Simulation summary

HSE06 on r2SCAN geometries gives an O atom (bonded to 2 In and 1 Ga; 2.93 Å from the defect) at an O vacancy (charge +2; the missing O was bonded to 1 In and 2 Ga; nearest metals Ga at 1.9 Å, Ga at 2.3 Å, In at 2.5 Å, In at 3.0 Å and Ga at 3.2 Å) in amorphous indium gallium zinc oxide with an atomic ratio of In:Ga:Zn = 2:3:1 (remark: such values missed their lab check; a learned potential made the glass) a C_Q(¹⁷O) of 6.33 MHz.

LAK on r2SCAN geometries gives an O atom (bonded to 3 In and 1 Ga; 3.62 Å from the defect) at interstitial H (charge -1; as H on metal; nearest metals In at 1.7 Å, In at 2.1 Å, In at 2.9 Å, Ga at 3.0 Å and In at 3.6 Å) in amorphous indium-gallium oxide (3:1 In:Ga) (remark: such values missed their lab check; a learned potential made the glass; usually not the lowest form at this charge; includes a lasting rearrangement of the glass) a C_Q(¹⁷O) of 2.48 MHz.

LAK on r2SCAN geometries gives an O atom (bonded to 3 In and 1 Ga; 3.26 Å from the defect) at an O vacancy (charge +2; the missing O was bonded to 4 In; nearest metals In at 2.0 Å, In at 2.2 Å, In at 2.3 Å, In at 2.3 Å and Ga at 3.4 Å) in amorphous indium gallium zinc oxide with an atomic ratio of In:Ga:Zn = 10:1:1 (remark: such values missed their lab check; a learned potential made the glass) a C_Q(¹⁷O) of -2.03 MHz.

LAK on r2SCAN geometries predicts that an O atom (bonded to 3 In and 1 Ga; to 3 In without the defect; 3.03 Å from the defect) at an O vacancy holding one H (charge +1; as H on metal; the missing O was bonded to 3 In and 1 Ga; nearest metals In at 2.5 Å, In at 2.5 Å, In at 2.7 Å, Ga at 2.7 Å and In at 3.0 Å) in amorphous indium-gallium oxide (1:1 In:Ga) (remark: such values missed their lab check; a learned potential made the glass; includes a lasting rearrangement of the glass) has a C_Q(¹⁷O) of 2.99 MHz.

HSE06 on r2SCAN geometries predicts that an O atom (bonded to 1 Ga and 2 Zn; to 1 Ga and 3 Zn without the defect; 2.90 Å from the defect) at an O vacancy with one H 3.6 Å away (charge -1; as H on metal; the missing O was bonded to 2 In and 2 Zn; the metals nearest to the vacant site are In at 1.8 Å, In at 2.1 Å, Zn at 2.3 Å, Zn at 2.4 Å and In at 3.5 Å) in amorphous In-Ga-Zn oxide (In:Ga:Zn = 1:1:4) (remark: such values missed their lab check; a learned potential made the glass; it may ionize in a larger cell; metals trap two of the electrons, and in HSE06 such forms are almost never as stable as charge +1; the sign means little, as η is near 1) has a C_Q(¹⁷O) of 4.35 MHz.

LAK on r2SCAN geometries predicts that an O atom (bonded to 2 In and 1 Ga; 3.06 Å from the defect) at interstitial H (charge +1; as a hydroxyl; nearest metals Ga at 2.5 Å, In at 2.7 Å, In at 2.8 Å, Ga at 3.1 Å and In at 3.1 Å) in amorphous indium-gallium oxide (2:1 In:Ga) (remark: such values missed their lab check; a learned potential made the glass; includes a lasting rearrangement of the glass) has a C_Q(¹⁷O) of 4.28 MHz.

HSE06 on r2SCAN geometries gives an O atom (bonded to 3 In and 1 Ga; 2.57 Å from the defect) at interstitial H (charge -1; as H on metal; nearest metals Ga at 1.6 Å, In at 2.8 Å, In at 3.1 Å, In at 3.3 Å and Ga at 3.3 Å) in amorphous indium gallium zinc oxide with an atomic ratio of In:Ga:Zn = 4:1:1 (remark: such values missed their lab check; a learned potential made the glass; usually not the lowest form at this charge) a C_Q(¹⁷O) of -2.63 MHz.

r²SCAN predicts that an O atom (bonded to 2 In and 2 Zn; 3.51 Å from the defect) at an O vacancy (charge 0; the missing O was bonded to 3 In and 1 Zn; nearest metals In at 1.7 Å, Zn at 1.8 Å, In at 2.1 Å, In at 2.6 Å and Zn at 3.5 Å) in amorphous indium gallium zinc oxide with an atomic ratio of In:Ga:Zn = 2:1:2 (remark: such values missed their lab check; a learned potential made the glass) has a C_Q(¹⁷O) of 1.46 MHz and a quadrupolar asymmetry of 0.56.

LAK on r2SCAN geometries gives an O atom (bonded to 1 In, 1 Ga and 2 Zn; to 1 Ga and 2 Zn without the defect; 3.65 Å from the defect) at an O vacancy (charge +2; the missing O was bonded to 2 In and 2 Zn; nearest metals Zn at 1.8 Å, In at 2.3 Å, In at 2.3 Å, Zn at 2.8 Å and Ga at 3.3 Å) in amorphous indium gallium zinc oxide with an atomic ratio of In:Ga:Zn = 1:1:2 (remark: such values missed their lab check; a learned potential made the glass) a C_Q(¹⁷O) of -1.43 MHz.

LAK on r2SCAN geometries gives an O atom (bonded to 1 In and 3 Zn; 3.74 Å from the defect) at an O vacancy (charge +2; the missing O was bonded to 1 In and 3 Zn; nearest metals Zn at 1.8 Å, Zn at 2.0 Å, In at 2.7 Å, Zn at 2.7 Å and In at 3.3 Å) in amorphous indium-zinc oxide (2:1 In:Zn) (remark: such values missed their lab check; a learned potential made the glass) a C_Q(¹⁷O) of -2.49 MHz.

HSE06 on r2SCAN geometries gives an O atom (bonded to 1 In and 3 Zn; 3.10 Å from the defect) at interstitial H (charge +1; as a hydroxyl; nearest metals Zn at 2.5 Å, Zn at 2.5 Å, In at 2.6 Å, Zn at 2.9 Å and Zn at 2.9 Å) in amorphous indium-zinc oxide (1:1 In:Zn) (remark: such values missed their lab check; a learned potential made the glass) a C_Q(¹⁷O) of 3.31 MHz.

LAK on r2SCAN geometries predicts that an O atom (bonded to 2 Ga and 1 Zn at 1.83 to 2.09 Å) in amorphous gallium-zinc oxide (2:1 Ga:Zn) (undefected host, quenched structure no. 8) (remark: such values missed their lab check; a learned potential made the glass) has a C_Q(¹⁷O) of -4.38 MHz.

HSE06 on r2SCAN geometries gives an O atom (bonded to 2 In and 1 Ga; 3.87 Å from the defect) at interstitial H (charge +1; as a hydroxyl; nearest metals Ga at 2.2 Å, Ga at 2.4 Å, Ga at 2.7 Å, Ga at 2.7 Å and Ga at 2.8 Å) in amorphous indium-gallium oxide (1:2 In:Ga) (remark: such values missed their lab check; a learned potential made the glass; includes a lasting rearrangement of the glass) a C_Q(¹⁷O) of 3.83 MHz.

r2SCAN with semicore states gives an O atom (bonded to 4 Zn at 1.92 to 2.04 Å) (the higher in coupling of 2 such) in amorphous indium-zinc oxide (1:5 In:Zn) (undefected host, quenched structure no. 3) (remark: such values missed their lab check; a learned potential made the glass; the sign means little, as η is near 1) a C_Q(¹⁷O) of 1.16 MHz.

r²SCAN predicts that an O atom (bonded to 3 Ga; 2.82 Å from the defect) at interstitial H (charge -1; as a hydroxyl; nearest metals Ga at 2.3 Å, Zn at 2.4 Å, Zn at 2.6 Å, Zn at 2.7 Å and Zn at 2.9 Å) in amorphous gallium-zinc oxide (1:1 Ga:Zn) (remark: such values missed their lab check; a learned potential made the glass; metals trap two of the electrons) has a C_Q(¹⁷O) of 6.11 MHz and a quadrupolar asymmetry of 0.27.

HSE06 on r2SCAN geometries predicts that an O atom (bonded to 2 In and 2 Zn; 3.55 Å from the defect) at an O vacancy holding two H (charge +2; as one H on metal and a hydroxyl; the missing O was bonded to 1 In and 3 Zn; nearest metals Zn at 1.7 Å, In at 1.9 Å, Zn at 2.2 Å, Zn at 2.7 Å and In at 3.3 Å) in amorphous indium-zinc oxide (1:2 In:Zn) (remark: such values missed their lab check; a learned potential made the glass) has a C_Q(¹⁷O) of 3.13 MHz.

r²SCAN predicts that an O atom (bonded to 3 In and 1 Zn; 3.05 Å from the defect) at an O vacancy (charge 0; the missing O was bonded to 3 In; nearest metals In at 1.6 Å, In at 1.9 Å, In at 2.1 Å, In at 3.6 Å and In at 3.6 Å) in amorphous In-Zn oxide (In:Zn = 5:1) (remark: such values missed their lab check; a learned potential made the glass) has a C_Q(¹⁷O) of 2.04 MHz and a quadrupolar asymmetry of 0.55.

LAK on r2SCAN geometries predicts that an O atom (bonded to 1 Ga and 2 Zn; 3.89 Å from the defect) at an O vacancy (charge 0; the missing O was bonded to 1 In, 1 Ga and 1 Zn; nearest metals In at 2.3 Å, Zn at 2.3 Å, Ga at 2.6 Å, Ga at 2.6 Å and Zn at 3.2 Å) in amorphous In-Ga-Zn oxide (In:Ga:Zn = 1:4:1) (remark: such values missed their lab check; a learned potential made the glass; it may ionize in a larger cell; includes a lasting rearrangement of the glass) has a C_Q(¹⁷O) of -4.29 MHz.

r2SCAN with semicore states gives an O atom (bonded to 3 Ga at 1.88 to 1.89 Å) in amorphous Ga2O3 (a-Ga2O3) (undefected host, quenched structure no. 8) (remark: such values missed their lab check; a learned potential made the glass) a C_Q(¹⁷O) of 6.41 MHz.

r²SCAN predicts that an O atom (bonded to 3 In and 1 Zn; to 3 In and 2 Zn without the defect; 2.22 Å from the defect) at an O vacancy holding one H (charge -1; as H on metal; the missing O was bonded to 2 In, 1 Ga and 1 Zn; nearest metals Ga at 1.9 Å, Zn at 2.1 Å, In at 2.2 Å, In at 2.4 Å and In at 3.6 Å) in amorphous In-Ga-Zn oxide (In:Ga:Zn = 3:2:1) (remark: such values missed their lab check; a learned potential made the glass; it may ionize in a larger cell; metals trap two of the electrons, and in HSE06 such forms are almost never as stable as charge +1) has a C_Q(¹⁷O) of -3.30 MHz and a quadrupolar asymmetry of 0.43.

LAK on r2SCAN geometries gives an O atom (bonded to 1 Ga and 2 Zn at 1.83 to 2.01 Å) in amorphous gallium-zinc oxide (1:5 Ga:Zn) (undefected host, quenched structure no. 5) (remark: such values missed their lab check; a learned potential made the glass) a C_Q(¹⁷O) of 2.61 MHz.

HSE06 on r2SCAN geometries gives an O atom (bonded to 2 In and 1 Ga; 3.24 Å from the defect) at an O vacancy (charge 0; the missing O was bonded to 2 In and 1 Ga; nearest metals Ga at 1.4 Å, In at 2.0 Å, In at 2.0 Å, Ga at 3.1 Å and Zn at 3.1 Å) in amorphous InGaZnO4 of low density (4.75 g/cm³) (remark: such values missed their lab check; a learned potential made the glass) a C_Q(¹⁷O) of 5.46 MHz.

HSE06 on r2SCAN geometries predicts that an O atom (bonded to 1 Ga and 3 Zn; 1.53 Å from the defect) at interstitial H (charge +1; as a hydroxyl; nearest metals Ga at 2.2 Å, Zn at 2.3 Å, Zn at 2.3 Å, Zn at 2.7 Å and Zn at 2.8 Å) in amorphous indium gallium zinc oxide with an atomic ratio of In:Ga:Zn = 1:3:6 (remark: such values missed their lab check; a learned potential made the glass; includes a lasting rearrangement of the glass) has a C_Q(¹⁷O) of 3.44 MHz.

LAK on r2SCAN geometries gives an O atom (bonded to 2 Ga and 2 Zn; 2.82 Å from the defect) at an O vacancy with one H 3.1 Å away (charge -1; as H on metal; the missing O was bonded to 1 Ga and 2 Zn; the metals nearest to the vacant site are Zn at 1.6 Å, Ga at 1.6 Å, Zn at 2.2 Å, Zn at 2.6 Å and In at 3.3 Å) in amorphous indium gallium zinc oxide with an atomic ratio of In:Ga:Zn = 2:1:1 (remark: such values missed their lab check; a learned potential made the glass; the structure isn't a minimum in HSE06; it may ionize in a larger cell; metals trap two of the electrons, and in HSE06 such forms are almost never as stable as charge +1) a C_Q(¹⁷O) of 1.86 MHz.